According to r2SCAN, Fe5NiRh3Ga [Amm2] has a density ρ of 9.31 g/cm^3, an energy relative to the most stable decomposition products of 47 meV/atom, a cohesion energy of 4.97 eV per atom and a density of states at the Fermi level of 0.82 per eV per atom. At the a learned potential, at 300 K with vibrations, on a structure that the potential relaxed and DFT didn't level, ZrNb2O6 [P21/c] shows a finite-temperature volume V at 300 K (MLIP, vibrations included) of 12.04 Å³ per atom.